Calculated properties

transition-state theory on HSE06-D3(BJ)//r2SCAN+rVV10 run on amorphous SiO2 with 4.1 OH/nm², reaction [C4H10O2Si]H* + RuO4 → [C4H10O2Si]ORuO2(OH)* at a full inhibitor layer of butyltrihydroxysilane (bound by Si(nBu)(OH)3 + H* → SiC4H11O2* + H2O; 2.8 per nm²), in-plane cell area 1.45 nm², pressure of the gas 10 Pa (remark: not checked against measurements; one patch of a glass that a learned potential made; the slab has a lower form; with estimated vibrations) finished: Arrhenius activation energy of the reaction from the adsorbed state (250 °C) = 1.09 eV, log10 of the rate constant of the reaction from the adsorbed state in s⁻¹ (250 °C) = 1.8, log10 of the reverse rate constant in s⁻¹ (250 °C) = -7.7, log10 of the forward rate per site in s⁻¹, ignoring the reverse reaction (250 °C) = -5.8
binary-encounter-Bethe (BEB) theory on Hartree-Fock orbitals with an ωB97M-V threshold run on gaseous RhMe(CO)4, name: tetracarbonyl(methyl)rhodium (remark: not checked against measurements; Hartree-Fock's electronic state may differ from DFT's) finished: electron-impact ionization rate coefficient (Maxwellian electrons, kT = 2 eV) = 4.8e-16 m³/s, electron-impact ionization rate coefficient (Maxwellian electrons, kT = 3 eV) = 3.3e-15 m³/s, electron-impact ionization rate coefficient (Maxwellian electrons, kT = 5 eV) = 2e-14 m³/s, electron-impact ionization rate coefficient (Maxwellian electrons, kT = 10 eV) = 1.1e-13 m³/s
HSE06 on r2SCAN geometries run on InGaZnO4 in the amorphous state, H atom (neighbours In at 1.78 Å (which has 4 O), In at 2.06 Å (5 O); nearest O at 2.45 and 2.71 Å) at an O vacancy holding two H (charge +2; as one H on metal and a hydroxyl; the missing O was bonded to 3 In; nearest metals In at 2.0 Å, In at 2.1 Å, In at 2.3 Å, Zn at 3.1 Å and In at 3.2 Å) (remark: such values missed their lab check, which had only other elements; a learned potential made the glass) finished: quadrupole coupling C_Q of ²H = 0.062 MHz, field-gradient asymmetry η = 0.20
transition-state theory on optB88-vdW//r2SCAN+rVV10 run on amorphous HfO2 with 6.7 OH/nm², MoCl5 adsorbed, in-plane cell area 1.19 nm², pressure of the gas 10 Pa (remark: not checked against measurements; includes a rearrangement of the surface; one patch of a glass that a learned potential made) finished: log10 of the equilibrium fractional coverage by the intact molecule, ignoring reactions (250 °C) = 0.0
rev-vdW-DF2 run on reaction CH3C(CH2)C(CH3)CH3* → dmbd* + H* on Ru(10-15), dmbd: 2,3-dimethylbutadiene (remark: this method missed its lab check) finished: activation barrier from the adsorbed reactant = 0.07 eV
r2SCAN meta-GGA run on monoclinic (P21/c) Hf0.5Zr0.5O2 with W on 6.25% of the cation sites and compensating vacancies on 3.12% of the cation sites, stress-free, one quasi-random Zr15Hf14W2O64 cell (remark: not checked against measurements) finished: shortest edge of the pseudocubic cell = 5.129 Å, middle edge of the pseudocubic cell = 5.178 Å, longest edge of the pseudocubic cell = 5.314 Å
HSE06-D3(BJ)//r2SCAN+rVV10 run on amorphous WO3 with 4.1 OH/nm² (model of the native oxide on W), bis(acetylacetonato)dicarbonylruthenium adsorbed, 1.46 nm² supercell (remark: not checked against measurements; one patch of a glass that a learned potential made) finished: molecular adsorption energy (negative if bound) = -1.25 eV
HSE06 hybrid DFT run on O vacancy filled by one H in amorphous In-Sn-Zn oxide, In:Sn:Zn atomic ratio 3:1:2, per-site values, averaged (remark: a learned potential made the glass; not checked against measurements; the RPA puts such levels lower in energy; some of its traps are shallow in r2SCAN, and may ionise in a larger cell) finished: transition level below conduction band (+1/-1) = -1.03 eV, transition level below conduction band (+1/-1, after any downhill hop at each charge) = -1.11 eV
r2SCAN+rVV10 on rescaled PBEsol geometries run on cubic Ir in Fm-3m, (553) slab, off-cut from (111), not reconstructed (remark: not checked against measurements) finished: work function = 5.3 eV [measured: Ir (fcc, Fm-3m): work function 5.03 eV (thermal work function)]
r2SCAN+rVV10 run on clean InN (10-10), reaction Al(CH3)3(g) → Al(CH3)2* + CH3* (dissociative adsorption; Al(CH3)2 goes to the N atom and CH3 to the In atom) at two bonded surface atoms (bare In and bare N), 1.61 nm² surface cell finished: length of the new Al-N bond in the product = 1.82 Å, length of the new C-In bond in the product = 2.17 Å
PBE0-D3(BJ) run on the gas-phase reaction GaH2(NMe2) → GaH(NMe2) + H finished: Ga-H distance to the leaving ligand in the reactant = 1.546 Å, total Wiberg-Mayer bond order to the leaving ligand = 0.94, relaxed force constant of the bond that breaks = 233 N/m, Bader charge on the leaving ligand in the reactant = -0.38 e, electronic dissociation energy to unrelaxed fragments = 347 kJ/mol
r2SCAN+rVV10 run on Si(100)-(2×1):H with one H per dimer atom, etch step (*Si)2(*SiH)SiF + HF(g) + H2O(g) → (*Si)2SiF2 + *SiH2 + H2O(g) (HF breaking the Si-Si dimer bond, with H2O as the proton's relay; doped with As; As in place of a subsurface Si, two bonds from the site), 1.18 nm² surface cell (remark: a state is metallic, and so sensitive to the k-mesh; the saddle covers only part of the step) finished: Si-F distance at the transition state (a bond that the reaction forms) = 1.67 Å, O-H distance at the transition state (a bond that the reaction forms) = 1.01 Å, Si-H distance at the transition state (a bond that the reaction forms) = 2.08 Å, F-H distance at the transition state (a bond that the reaction breaks) = 1.53 Å, O-H distance at the transition state (a bond that the reaction breaks) = 1.05 Å, Si-Si distance at the transition state (a bond that the reaction breaks) = 3.26 Å
RPBE run on cubic Co in Fm-3m, hydrogen diffusing interstitially, FM state, at the energy maximum along the 3D migration path, H 3-fold coordinated to Co finished: shortest H-Co distance = 1.59 Å, distance of H from the nearest ideal Co site = 1.45 Å, length of H's hop = 1.54 Å
r2SCAN meta-GGA run on bcc W Σ3(111)[1-10] STGB (interstitial P at the boundary), 30-site bicrystal (narrowest width 4.5 Å, GBs 14 Å apart) with one P per 0.17 nm² of GB, stretched normal to the GB plane at 0 K with the lateral cell vectors frozen (remark: not checked against measurements; a rearranged structure's, as its atoms slid first; usually a few % past an instability) finished: ideal tensile strength (the highest normal stress) = 22.6 GPa
DD-r2SCAN + one-dimensional multiphonon theory with HSE06 coupling run on Ge, substitutional nickel impurity (NiGe), total magnetization (μB): 1 for q = -1, 2 for q = -2 (remark: the spin is unsure; other routes probably dominate; such values missed their lab check badly, and real capture can be far faster) finished: direct multiphonon capture cross-section at 300 K (electron capture at charge -1) = 2e-20 cm²
r2SCAN + T-matrix and Boltzmann transport run on alpha-Al2O3, interstitial arsenic (As(i)), net charge +3 per defect, number density 1 x 10^20/cm^3, scattering by free charge carriers excluded (remark: this method missed its lab check on dopants that give free carriers; the defect's scattering is probably a little low) finished: mean phonon-defect scattering rate from the force-constant change alone (2 THz) = 1.4 ns⁻¹, mean phonon-defect scattering rate from the force-constant change alone (3 THz) = 7.3 ns⁻¹, mean phonon-defect scattering rate from the force-constant change alone (4 THz) = 29 ns⁻¹, mean phonon-defect scattering rate from the force-constant change alone (6 THz) = 310 ns⁻¹, mean phonon-defect scattering rate from the force-constant change alone (8 THz) = 330 ns⁻¹, mean phonon-defect scattering rate from the force-constant change alone (12 THz) = 280 ns⁻¹
HSE06 hybrid DFT run on sinoite (Si2N2O), manganese substituting for silicon (MnSi), lowest-energy structure taken separately for each charge (remark: the supercell may bias an open shell's anisotropy; not checked against measurements) finished: lowest principal value of the elastic dipole (positive if it expands the crystal) (charge -1, Fermi level at the valence band top) = 4.5 eV, middle principal value of the elastic dipole (positive if it expands the crystal) (charge -1, Fermi level at the valence band top) = 9.3 eV, highest principal value of the elastic dipole (positive if it expands the crystal) (charge -1, Fermi level at the valence band top) = 14.1 eV
HSE06 ΔSCF on r2SCAN+rVV10 geometries run on OH-terminated m-ZrO2(-111) (4.5 bridging OH nm⁻²), surface Zr atom (bonded to 6 O, and to O of the adsorbate; 1.3 Å below the adsorbate-free surface's top heavy atom) beside the adsorbed product of the step O-Zr(NMe2)3* + H2O → O-Zr(NMe2)2(OH)* + HNMe2 (earlier: Zr(NMe2)4 binds at O-H and loses NMe2 as HNMe2), surface coverage 0.75 nm⁻² (remark: its lab check passed, but had no case like this; its calibration, in a metal, may not carry over; the product may have lower forms; less sure for a transition metal in a compound) finished: core-level Zr 3d5/2 binding energy (from the vacuum level of the adsorbate-free surface, calibrated to one measured line) = 186.44 eV
PBEsol on rescaled r2SCAN geometries run on cubic IrAl in Pm-3m, isolated 1.06 nm thick (110) slab, slab of 5 atomic layers, ordered F adlayer (7.9 atoms/nm²) on the top surface finished: density of states at the Fermi level (per atom of the conductor) = 0.292 states/(eV atom)
harmonic transition-state theory on r2SCAN+rVV10//rev-vdW-DF2 run on the reaction Mo((CH3)3CN)2Cl2* + H* → Mo((CH3)3CN)2Cl* + HCl* on Mo(110) (remark: the same calculation in rev-vdW-DF2 missed its lab check on barriers; probably too high; only an estimate, as no saddle converged) finished: log10 of the forward rate constant in s⁻¹ (200 °C, per site at unit coverages) = -11.7, log10 of the forward rate constant in s⁻¹ (300 °C, per site at unit coverages) = -6.9, log10 of the forward rate constant in s⁻¹ (400 °C, per site at unit coverages) = -3.6, log10 of the backward rate constant in s⁻¹ (300 °C, per site at unit coverages) = 13.1
rev-vdW-DF2 run on adsorption system BH2OC(CH3)(CHC(CH3)(O)) on platinum (111) (remark: this method missed its lab check) finished: adsorption energy (negative if bound) = -0.50 eV, formation energy (against BH3(g), H2O(g), CH4(g) and H2(g)) = 3.05 eV
r2SCAN meta-GGA run on amorphous InGaZnO_x (In/Ga/Zn molar ratio 2/2/1), Zn atom (bonded to 5 O; 3.69 Å from the defect) at interstitial H (charge -1; as H on metal; nearest metals Ga at 1.8 Å, Zn at 1.9 Å, In at 2.0 Å, Ga at 3.3 Å and Zn at 3.7 Å) (remark: such values missed their lab check; a learned potential made the glass; usually not the lowest form at this charge) finished: quadrupole coupling C_Q of ⁶⁷Zn = 8.7 MHz, field-gradient asymmetry η = 0.73
r2SCAN-D4//ωB97X-D3(BJ) run on gaseous WCl2(NH2), name: amidodichlorotungsten (remark: the doublet is spin-contaminated, so the true gap may differ much) finished: electronic energy of the doublet relative to the quartet = 0.37 eV
PBE0-D3(BJ)//ωB97X-D3(BJ) run on gaseous InBr3(OMe2), name: tribromo(dimethyl ether)indium (remark: not checked against measurements) finished: vertical ionization energy = 9.76 eV, adiabatic ionization energy = 9.25 eV, vertical electron affinity = 0.51 eV, adiabatic electron affinity (the anion is in loosely held pieces) = 1.77 eV, anion vertical detachment energy (the anion is in loosely held pieces) = 3.45 eV